First-principles data

| crystal | symmetry | functional | V/N [Å³ per atom] |
|---|---|---|---|
| TiNb$_{4}$Te$_{2}$S$_{6}$ | P$\bar{1}$ | r2SCAN meta-GGA | 20 |